LAK on r²SCAN geometries gives a Zn atom (bonded to 4 O; 3.88 Å from the defect) at an O vacancy (charge 0; the missing O was bonded to 2 In and 2 Zn; nearest metals In at 1.7 Å, Zn at 1.7 Å, In at 2.4 Å, Zn at 2.7 Å and Zn at 3.1 Å) in amorphous 5:1:6 indium-gallium-zinc oxide (remark: such values missed their lab check; a learned potential made the glass) a ⁶⁷Zn NQCC (C_Q) of 7.5 MHz.
r²SCAN+rVV10 predicts that FE ZrO₂(111) (Pca2_1) between (111)-oriented silver plates with no voltage across them (6 cation planes thick, fcc Ag strained to fit the film, abrupt single-domain model, polarization counted from cubic fluorite, at the interface that the polarization points toward) (remark: not checked against measurements; the electrode is strained by up to 6.2%) has an areal density of O(film)–Ag(electrode) contacts of 4.4 per nm², a shortest O(film)–Ag(electrode) distance of 2.43 Å, an average O(film)–Ag(electrode) bond length of 2.43 Å, an areal density of Zr(film)–Ag(electrode) contacts of 24.1 per nm², a shortest Zr(film)–Ag(electrode) distance of 3.09 Å and an average Zr(film)–Ag(electrode) bond length of 3.53 Å.
r²SCAN on r²SCAN+rVV10 geometries gives the reaction Si-H + CH3OH → Si-OCH3 + H2 of one molecule with one Si-H bond in hydrogenated amorphous silicon, with 10% H (modelled as H12Si108) (mean over 3 typical bonds) (remark: barely checked against measurements; a learned potential made the glass; some cells of the glass have a lower form; probably about 0.2 eV too low, to judge by coupled cluster on molecules) an energy of the activated complex relative to the free gas and the bare glass of 2.44 eV.
HSE06 ΔSCF on r²SCAN+rVV10 geometries gives a Hf atom (in C6H17HfN2O; bonded to 2 N and O, and to 3 O of the surface) of the adsorbed product of the step O-Hf(NEtMe)3* + H2O → O-Hf(NEtMe)2(OH)* + HNEtMe (earlier: Hf(NEtMe)4 binds at O-H and loses NEtMe as HNEtMe) on hydroxylated monoclinic ZrO₂ (001) facet with 7.5 μ-OH groups per nm² (coverage = 0.93/nm2) (remark: not checked against measurements; the product may have lower forms; less sure for a transition metal in a compound) a chemical shift of the Hf 4f7/2 binding energy relative to hafnium bonded to 4 nitrogen atoms in gaseous tetrakis(ethylmethylamido)hafnium of 0.57 eV.
r²SCAN+rVV10 predicts that the band of the rock of NH2 bonded to Hf (2 modes per cell) at the reacting site after the step N-H* + N-Hf(NH2)3* → (N)2Hf(NH2)2* + NH3 (earlier: HfCl4 binds at N-H and loses Cl as HCl, then NH3 replaces the grafted group's Cl with NH2, releasing HCl (three times)) on AlN(10-10) with NH₂ and H coadsorbed one per site on all first-layer Al and N atoms respectively (0.9 nm² surface cell) (remark: the product may have lower forms; less sure, as it couples to atoms that were held) has a minimum harmonic wavenumber among the band's modes of 544 1/cm and a highest harmonic frequency in the band of 558 1/cm.
RPBE on rescaled r²SCAN geometries predicts that a substrate-free layer, 0.73 nm thick, parallel to the (100) plane of cubic AlPt (space group P2₁3) (film of 6 atomic layers, two mixed Al/Pt surfaces cut 0.92 Å above the underlying Al/Pt layer, top surface covered with an ordered nitrogen adlayer of 4.2 atoms nm⁻²) (remark: not checked against measurements) has a [E(slab + n N) − E(slab) − (n/2) E(N₂)]/n without ZPE of 0.95 eV.
PBE0-D3(BJ) on a saddle from the learned potential OrbMol-v2 gives the gas-phase insertion ScBr3 + SiF2 → Sc(SiBrF2)Br2 (remark: not checked against measurements; DFT didn't confirm this saddle) an E_el(TS) − E_el(separated reactants) for singlet step 2 of 2 of -86.9 kJ mol⁻¹.
ωB97M-V/C-PCM//B3LYP-D4 gives the aqueous oxidation of the Si-As bond of SiH2(OH)-AsH2 (a cluster model of arsenic-doped silicon) by peracetic acid with HF (3 more explicit waters, c(etchant) = 1 mol/L, etchant preassembled, oxidation in multiple steps) (remark: this method missed its lab check; the change with temperature is unreliable) a per-bond log10 TST rate (rate in s⁻¹) for 1 M preassociated etchant at T = 80 °C of -1.7.